{"compound": "In-Ga-Zn oxide (amorphous, 2:1:1 metal atomic ratio)", "system": "O atom (neighbours Zn at 1.99 Å (which has 4 O), Zn at 2.02 Å (5 O), Zn at 2.06 Å (4 O), In at 2.22 Å (6 O)), sample 6, generated by quenching, no defect introduced", "method": "LAK ΔSCF on r²SCAN geometries", "remark": "not checked against measurements; a learned potential made the glass", "E_B(O 1s) − ⟨E_B(O 1s, defect-free film)⟩ [eV]": -0.04}
{"compound": "splitting of CH2C(O)O* into co-products CH2* and CO2* on the (111) face of nickel", "method": "r²SCAN+rVV10//rev-vdW-DF2", "remark": "the same calculation in rev-vdW-DF2 missed its lab check", "activation barrier relative to the adsorbed reactant [eV]": 0.81}
{"compound": "(110) surface of silicon with every outermost atom terminated by a single hydrogen atom", "system": "etch step (*Si)(*SiH)SiCl2 + HCl(g) → (*Si)SiCl3 + *SiH2 (HCl breaking the Si-Si chain bond; once the site has reacted with 1 HCl), simulation box with 1.25 nm² in-plane area", "method": "HSE06-D3(BJ)//r²SCAN+rVV10", "remark": "not checked against measurements", "reactant adsorption energy (negative if bound) [eV]": -0.22, "reaction energy from separated reactants to product [eV]": 0.44}
{"compound": "hydroxylated α-Al2O3(0001), with 15.3 bridging OH per nm²", "system": "reaction O-H* + AlMe2(OiPr) → O-AlMe2* + iPrOH (first ligand exchange), simulation box cross-sectional area: 1.37 nm2", "method": "r²SCAN+rVV10", "remark": "not checked against measurements", "reactant adsorption energy (negative if bound) [eV]": -2.27, "ΔE_rxn (separated reactants → separated products) [eV]": -0.65, "reaction energy at the best site found, after byproduct desorption and relative to the separated reactants [eV]": -1.10, "E(adsorbed products before desorption) − E(separated reactants) [eV]": -2.06, "energy of desorption of the volatile reaction product [eV]": 1.41}
{"compound": "gas-phase dissociation MoMeCl3⁻ → MoMeCl2⁻ + Cl", "method": "ωB97M-V//ωB97X-D3(BJ)", "remark": "not checked against measurements", "dissociation energy D_0 [eV]": 4.02}
{"compound": "the gas-phase ion-pair formation e⁻ + BCl2(NSi2H6) → BCl2⁺ + NSi2H6⁻ + e⁻", "method": "CCSD(T)//ωB97X-D3(BJ)", "remark": "not checked against measurements", "E_th (thermochemical, 0 K) [eV]": 10.18}
{"compound": "clean (001)-oriented C54 TiSi2 surface", "system": "surface Ti atom (bonded to 8 Si, and to F of the adsorbate; 0.1 Å above the adsorbate-free surface's top heavy atom) beside intact adsorbed WF6, surface coverage 0.64 nm⁻²", "method": "r²SCAN ΔSCF on r²SCAN+rVV10 geometries", "remark": "its lab check passed, but had no case like this; the thin slab distorts; the surface is metastable, as it has a lower form; at best metastable, as a reacted form is lower", "Ti 2p3/2 core-level shift with respect to the substrate line [eV]": 0.94, "Ti 2p3/2 BE shift from the substrate line (initial-state part only) [eV]": 1.23, "final-state relaxation term in BE(Ti 2p3/2) − BE(substrate Ti 2p3/2) [eV]": -0.29}
{"compound": "first transition state in the aqueous cleavage of the Si-H bond of Si(OSiH3)3-H (a cluster model of silicon's native oxide) by NH3", "system": "3 further explicit waters, etchant at 1 mol/L, associative path; at this point: Si-N forms and Si-O forms", "method": "B3LYP-D4/C-PCM", "interatomic distance r(Si-H) for the bond to the departing group [Å]": 1.471, "modulus of the imaginary frequency ω_i [cm^-1]": 117}
{"compound": "amorphous In-Zn oxide (In:Zn = 1:1)", "system": "O atom (bonded to 1 In and 3 Zn; 3.51 Å from the defect) at interstitial H (charge -1; as a hydroxyl; nearest metals Zn at 2.4 Å, Zn at 2.4 Å, Zn at 2.5 Å, In at 2.7 Å and In at 3.0 Å)", "method": "DFT-r2SCAN", "remark": "not checked against measurements; a learned potential made the glass; it may ionize in a larger cell; metals trap two of the electrons, and in HSE06 such forms are almost never as stable as charge +1; without the cell's charged background, about 0.2 eV higher per unit of positive charge; with the core hole its sign may differ", "initial-state chemical shift of the O 1s binding energy from its mean in the defect-free film [eV]": -0.44, "defect-induced initial-state shift in the O 1s binding energy of the same atom [eV]": -0.03}
{"compound": "monoclinic hafnium(IV) oxide", "space_group": "P2_1/c", "system": "defect pair of an O self-interstitial and an O self-interstitial, charge -2, atom: O with 3 Hf at 2.06 to 2.28 Å and 4 O at 2.39 to 2.61 Å, 2.4 Å from the defect", "method": "HSE06 ΔSCF on r²SCAN geometries", "remark": "such values missed their lab check", "ΔE_B(O 1s) relative to the same site in the perfect lattice [eV]": -1.06, "O 1s core-level shift with respect to the site-averaged pristine bulk value [eV]": -1.32}
{"compound": "wurtzite GaN with Er on 16.7% of the cation sites", "system": "stress-free, one quasi-random Ga40Er8N48 cell, uniform polarization reversal through the layered hexagonal structure", "method": "r²SCAN+rVV10", "mean distance moved by the anions relative to the cations [Å]": 1.238, "Z* of an anion averaged over its travel [e]": -2.99}
{"compound": "YCuSi", "space_group": "P6_3/mmc", "system": "relaxed using the r2SCAN functional", "method": "r²SCAN + Boltzmann transport with a constant relaxation time", "remark": "this method missed its lab check on Hall coefficients for a constant mean free path; the mean Hall coefficient's sign depends on the scattering that is assumed", "initial slope dρ_H/dB of the ordinary Hall resistivity for B ∥ a at 295 K (negative if electron-like) [×10⁻¹⁰ m³/C]": 9.43, "ordinary Hall coefficient R_0 in the low-field limit (T = 295 K, H ∥ c, negative for electrons) [×10⁻¹⁰ m³/C]": 22.7, "295 K ordinary Hall coeff. (low field, avg. over directions, − for electrons, + for holes) [×10⁻¹⁰ m³/C]": 13.9}
{"compound": "TiN(001)/a-HfO2/a-SiO2/TiN(001) with 1.7 nm⁻² of excess O", "system": "O atom (bonded to 3 Hf at 2.06 to 2.15 Å; 3.6 Å from the defect's centre; 4.5 Å into the amorphous HfO2 from the electrode's outer plane) at Ti on Hf's site (2.1 Å into the amorphous HfO2 from the electrode's outer plane) in a stack", "method": "PBEsol ΔSCF on r²SCAN geometries", "remark": "atoms' shifts narrowly missed their lab check; one small model of the interface; includes a wider rearrangement of the stack; the shift's zero is unsure by a few tenths of an eV", "O 1s core-level shift relative to the mean binding energy 3 to 5.5 Å from the metal in defect-free amorphous HfO2 [eV]": -0.17, "O 1s binding-energy shift excluding final-state screening, referenced to the average 3 to 5.5 Å from the metal in amorphous HfO2 without the defect [eV]": -0.15, "final-state relaxation contribution to the O 1s BE shift relative to the average for atoms 3 to 5.5 Å from the metal in pristine amorphous HfO2 [eV]": -0.02}
{"compound": "near-surface diffusion of atomic H into the Cu(111) slab", "system": "H coverage 2.0 × 10¹⁴ cm⁻², on-surface → subsurface (to 2.15 Å depth), lowest-energy site for each, w/o tunneling", "method": "BEEF-vdW + harmonic transition-state theory on rescaled rev-vdW-DF2 geometries and vibrations", "rate constant at 200 °C expressed as log₁₀(k/s⁻¹)": 5.3, "rate constant at 300 °C expressed as log₁₀(k/s⁻¹)": 6.7, "rate constant at 400 °C expressed as log₁₀(k/s⁻¹)": 7.7}
{"compound": "indium gallium zinc oxide (InGaZnO4)", "space_group": "P2/m", "system": "Cr substitutional on Ga, Ga and Zn ordered in rows, charge +1, spin 1, about Cs symmetry, nucleus: Zn with 4 O at 1.96 to 2.01 Å, 3.23 Å from the atom with the most spin, mean of 2 alike", "method": "DFT-HSE06", "quadrupole coupling constant of ⁶⁷Zn [MHz]": -7.22, "η_EFG": 0.50, "Voronoi atomic spin population ρ [electrons]": 0.003, "N_s↑ − N_s↓ in the atom's PAW sphere [electrons]": 0.001, "atomic p spin population ρ_p (PAW sphere) [electrons]": 0.001}
{"compound": "C2H4 adsorbed on Al/Rh-terminated RhAl(110)", "method": "detailed balance with unit sticking on r²SCAN+rVV10//rev-vdW-DF2", "remark": "the same calculation in rev-vdW-DF2 missed its lab check on binding energies", "log10 k_des (s⁻¹) at 200 °C": 3.3, "log10 k_des (s⁻¹) at 300 °C": 5.5, "log10 k_des (s⁻¹) at 400 °C": 7.0}
{"compound": "SiH3(NiPr2) on the (0001) face of low-quartz SiO2 bearing 9.7 geminal silanol groups per nm²", "system": "molecularly adsorbed at 0.70 per nm²", "method": "HSE06-D3//r²SCAN+rVV10", "remark": "the same calculation in r2SCAN+rVV10 missed its lab check", "E_slab+ads − E_slab − E_ads,free [eV]": -0.66}
{"compound": "CuAl", "space_group": "C2/m", "system": "Al self-interstitial, with one Cu atom displaced from its lattice site, β = 125°", "method": "PBEsol + dilute-defect thermodynamics", "remark": "not checked against measurements", "E_f,eff (low T, stoichiometric composition) [eV]": 0.95}
{"compound": "gaseous BCl3(py)⁻", "system": "doublet, anion of: trichloro(pyridine)boron", "method": "ωB97X-D3(BJ)", "highest Hirshfeld-partitioned spin population at a single Cl center": 0.01, "Hirshfeld spin population on the pyridine ligand": 0.95}
{"compound": "clean Ru(0001) surface versus an a-SiO2 surface with 4.1 OH groups per nm²", "system": "initial uptake of (1-ethyl-1,4-cyclohexadiene)(ethylbenzene)ruthenium after the inhibitor 3-hexyne (100 Pa; a layer with a one-molecule gap in each cell wherever it stays), p_precursor = 10 Pa", "method": "transition-state theory on optB88-vdW//r²SCAN+rVV10 (no better than guessing on published processes)", "remark": "r2SCAN+rVV10 missed its lab check on sticking probabilities; first steps on ideal surfaces, not a film's selectivity; one patch of a glass that a learned potential made; the limits are for a further step that takes 1 s or no time; the reference surface relaxed to a lower form; the slab has a lower form; this approach missed its lab check on selectivity; uptake on Ru(0001) is rough; uptake on SiO2 is rough", "lower limit of the common logarithm of the Ru(0001)-to-SiO2 uptake-rate ratio at 250 °C": -42.8, "lower limit of the common logarithm of the Ru(0001)-to-SiO2 uptake-rate ratio at 350 °C": -36.5, "upper bound on log10 of the uptake-rate ratio, Ru(0001) to SiO2, at 250 °C": -38.2, "upper bound on log10 of the uptake-rate ratio, Ru(0001) to SiO2, at 350 °C": -30.7}
{"compound": "wurtzite AlN co-doped with Mg (8.33% of cation sites) and Hf (8.33% of cation sites)", "system": "(0001) epitaxial film, -3% biaxial strain, alloy modeled by one Al40Mg4Hf4N48 SQS", "method": "DFT (LDA)", "remark": "not checked against measurements", "longitudinal bulk acoustic wave velocity along the c axis, open circuit [km/s]": 9.61}
{"compound": "zinc-blende AlP", "space_group": "F-43m", "system": "As on Al's site, neutral", "method": "DFT-PBEsol", "remark": "from a small supercell, whose images affect the defect strongly", "distance between As and its 4 nearest P neighbours [Å]": 2.49, "spring constant along the As–P axis for each of the 4 nearest P atoms [eV/Å²]": 4.1}
{"compound": "gaseous SnH3(OMe)", "system": "name: trihydrido(methoxo)tin", "method": "B2GP-PLYP-D3(BJ)//ωB97X-D3(BJ)", "remark": "not checked against measurements; the ion is at best metastable", "electron affinity E(optimized neutral) − E(optimized anion) [eV]": -0.07, "vertical detachment energy (VDE) of the anion [eV]": 1.51}
{"compound": "CaHfO3 (perovskite)", "system": "orthorhombic Pnma crystal, free of mechanical stress", "method": "r²SCAN+rVV10", "remark": "not checked against measurements", "effective number of neighbours coordinating hafnium": 6, "Δr_max(Hf) from the ideal site [Å]": 0.00, "Δr_max(O) from the ideal site [Å]": 0.62}
{"compound": "hydrogen-passivated Si0.5Ge0.5(100)-(2×1) surface with a single H on every dimer atom", "system": "inhibitor layer of (dimethylamino)trimethylsilane (bound by SiMe3(NMe2) + H* → SiC3H9* + C2H7N), 1.22 nm² of surface per supercell", "method": "r²SCAN+rVV10", "remark": "this method missed its lab check on layers' densities and losses; this layer may not form", "saturation coverage, until sites run out or further molecules gain over 0.5 eV less than the first [molecules per nm²]": 2.4}
{"compound": "gaseous CFBr⁻", "system": "doublet, anion of: bromofluoromethylene", "method": "ωB97X-D3(BJ)", "distance between the carbon and fluorine atoms [Å]": 1.373, "distance between the carbon and bromine atoms [Å]": 2.217, "θ_Br-C-F [°]": 102}
{"compound": "ZrO2 in the tetragonal P42/nmc phase with 6.25% silicon substitution on the cation sublattice", "system": "coherent with the (001) plane of the polar phase at -2% biaxial strain, in its own most stable orientation, one SQS supercell (Zr30Si2O64)", "method": "HSE06 on r²SCAN+rVV10 geometries", "remark": "not checked against measurements", "shift of the highest occupied level from its position in the polar Pca2_1 film, using anion alignment [eV]": -0.20, "lowest unoccupied level relative to that of the polar Pca21 film, aligned at the anions [eV]": 0.22}
{"compound": "Ti segregant at the Σ11 (113)[1-10] STGB in fcc Rh", "system": "one segregated atom for every 0.84 nm² of boundary", "method": "DFT-r2SCAN", "remark": "not checked against measurements", "energy change on moving the solute from a substitutional site in bulk Rh to its most stable site on either fracture surface [eV]": -0.11}
{"compound": "wurtzite gallium mononitride", "system": "Ir substitutional on Ga, total spin moment of 1 μB in the +1 charge state and 2 μB in the 0 charge state", "method": "DD-r²SCAN", "(+/0) level relative to the valence band maximum [eV]": 2.08, "(+/0) level's depth below the conduction band minimum [eV]": 1.61}
{"compound": "aqueous Sc(OH)2(H2O)-OSc(OH)2(H2O) + HF + H3O⁺ reaction (Sc–O cleavage, Sc2O3 cluster model)", "system": "1 M preassembled etchant plus 3 more explicit water molecules, initial binding of the incoming ligand at the metal, not the lowest channel identified", "method": "r²SCAN-D4/SMD//B3LYP-D4", "remark": "this method missed its lab check; the metal has fewer neighbors than in many solids, so may react far more easily than its film; the metal may hold too few waters; ωB97M-V's barriers on metals are below measured ones; forms with a further bridge, which can be much lower, were left out", "Gibbs energy of activation at 25 °C taken as the largest increase from the reactants or any preceding minimum [kJ/mol]": 54.6}
{"compound": "Zr5Sb3P", "space_group": "P6_3/mcm", "system": "relaxed using the r2SCAN functional", "method": "LAK + Boltzmann transport with a constant mean free path", "remark": "the same calculation in r2SCAN missed its lab check", "initial slope dρ_H/dB of the ordinary Hall resistivity for B ∥ a at 295 K (negative if electron-like) [×10⁻¹⁰ m³/C]": -2.60, "ordinary Hall coefficient R_0 in the low-field limit (T = 295 K, H ∥ c, negative for electrons) [×10⁻¹⁰ m³/C]": -10.1, "295 K ordinary Hall coeff. (low field, avg. over directions, − for electrons, + for holes) [×10⁻¹⁰ m³/C]": -5.08}
{"compound": "CH4 adsorbed on Al-terminated θ-CuAl2(001)", "method": "rev-vdW-DF2", "remark": "this method missed its lab check", "chemisorption or physisorption energy (negative if bound) [eV]": -0.12}